First-principles data

Within r2SCAN+rVV10, tetragonal BaCd2P2 [I4/mmm] is found to have a total magnetic moment per atom of 0.00 μB/atom.
ThCl2F2 [Immm] was studied in r2SCAN+rVV10, where its shear modulus μ equals 18 GPa and its E equals 46 GPa.
tetragonal Li7Ag5Se6 [P-4m2] was studied in DFT (r2SCAN), where its E_form equals -0.87 eV/atom.
Within DFT (r2SCAN), orthorhombic K2Mn3P3 [Imm2] is found to have a V/N of 22.3 Å³ per atom.
Within DFT (r2SCAN), Cs2BiNbO6 [C2/m] is found to have a bulk modulus of 60 GPa.
lacroixite (NaAl(PO4)F) was studied in hybrid DFT (HSE06), where its calculated bandgap energy equals 7.75 eV.
orthorhombic Mn2SnSe3S [Amm2] was studied in DFT (r2SCAN), where its crystallographic density Dx equals 5.32 g/cm³ and its cohesive energy (E_coh) equals 3.63 eV/atom.
tetragonal SrGdNiO4 [I4mm] was studied in DFT (r2SCAN) (remark: the magnetic order is undecided), where its max. atomic moment equals 6.86 μ_B, its magnetization equals 1.09 T, its magnitude of the spin polarisation of the Fermi-level density of states equals 100 % and its magnetic energy difference ΔE = E_other − EFM (lowest-energy other order) equals 1 meV per magnetic atom.
tetragonal UAsN [P4/nmm] was studied in DFT (r2SCAN), where its V/N equals 16.5 Å³ per atom.
orthorhombic Cs2Mn2CrSe4 [Ibam] was studied in DFT (r2SCAN), where its calculated bandgap energy equals 0.56 eV.
Within DFT (r2SCAN), rhombohedral ordered Rb0.5Na0.5SiH3 [R-3] is found to have a V/N of 16.6 Å³ per atom.
monoclinic Sr7Fe2Se10 [C2/m] was studied in DFT (r2SCAN), where its total magnetic moment per atom equals 0.00 μB/atom.
Within r2SCAN with spin-orbit coupling, half-Heusler lithium zinc nitride is found to have a valence-band-edge valley splitting calculated with r²SCAN of 0.000 meV.
hexagonal NaThO(BO3) [P-6m2] was studied in DFT (r2SCAN), where its E_form equals -3.08 eV/atom.
tetragonal ordered Sn0.25Ge0.5Si0.25 [I-42d] was studied in DFT (r2SCAN), where its crystallographic density Dx equals 4.92 g/cm³, its signed distance to the hull of all other phases (positive above) equals 38 meV/atom and its cohesive energy (E_coh) equals 3.88 eV/atom.
Li2PtSb [P4/nmm] was studied in DFT (r2SCAN), where its E_form equals -0.58 eV/atom.
Within PBEsol+U+V, triclinic Na3Mn2O5 [P-1] (element: Mn) is found to have an average Hubbard interaction ⟨U⟩ by the linear-response (LR) method of 7.16 eV, an average intersite interaction V with the ligands from linear-response theory of 1.02 eV and a d character of the VBM (PBEsol+U+V) of 14 %.
Within r2SCAN+U, triclinic Li2Co2(PO4)(P2O7) [P1] is found to have an E_form of -2.22 eV/atom.
Within DFT (r2SCAN), orthorhombic CaNiIn3 [Pmma] is found to have a total magnetic moment per atom of 0.00 μB/atom.
rhombohedral ZnFeInO4 [R3m] was studied in r2SCAN+U+rVV10, where its E_form equals -1.78 eV/atom.
Within DFT (r2SCAN), rhombohedral As3P [R3] is found to have a total magnetic moment per atom of 0.00 μB/atom.
Within r2SCAN+rVV10, Y2Mg3PdSb4 [P-3m1] is found to have a total magnetic moment per atom of 0.00 μB/atom.
RbBi2ClF6 [P-3m1] was studied in hybrid DFT (HSE06), where its total magnetic moment per atom equals 0.00 μB/atom.
Within DFT (r2SCAN), triclinic LiAgAs2S4 [P1] is found to have a V/N of 20.7 Å³ per atom.